Computed values

MoNiCu [P-6m2], neutral Mo-on-Ni antisite, 36-atom cell by LDA → density of states within about 0.4 eV of the Fermi level 0.560 states/eV per atom
Al3As2P [Cmc2_1, No. 36] by r2SCAN → computed band gap 2.2 eV
Sc6Zn5Sn [Cmmm], (010) surface, 21.3 Å film by HSE06 (remark: doubtful: it includes the strain energy of another functional's geometry) → surface energy 1.5 J/m²
InBiO4 [Cmmm], N substituting for O (next to 2 Bi and 1 In), 1 in 16 by optB86b-vdW → net spin moment of the cell 1 μB, largest spin moment on one atom 0.627 μB